Compound	Space group	System	Theory	Result	experiment
hafnium titanium nitride Hf₅TiN₅	#12	(0 1 0) facet	RPBE	adsorption energy of H by RPBE -0.44 eV; adsorption energy of OH by RPBE -1.588 eV; adsorption energy of H less that of OH by RPBE 1.15 eV	-
CdZnGe₂P₄	#82	-	DFT-r2SCAN	shear modulus 46 GPa; Young's modulus 115 GPa	-
In2HfO5	Pnma	(013) surface	DFT-r2SCAN	ionization energy 6.75 eV	-
SmAlO₃ perovskite	-	-	DFT-r2SCAN	density 7.17 g/cm³; energy above competing phases -39 meV/atom	density = 7.161 g/cm³ (perovskite, from unit-cell volume)